Mg3Zn2Te5 in I-4m2 / DFT-PBEsol / direction-averaged optical dielectric constant: 6.867 / static refractive index n(0) averaged over directions: 2.620
potassium sodium gold carbide (K2NaAu3C6) in C2/m, no. 12 / DFT-PBEsol / direction-averaged optical dielectric constant: 4.501 / static refractive index n(0) averaged over directions: 2.122
RbIF6 in R-3, no. 148 / HLE16 / direction-averaged optical dielectric constant: 2.115 / static refractive index n(0) averaged over directions: 1.454 / double refraction (ne − no): 0.025
Ag2ZnSiTe4 in I-4, no. 82 / r²SCAN+D4 (remark: doubtful) / direction-averaged optical dielectric constant: 9.225 / static refractive index n(0) averaged over directions: 3.037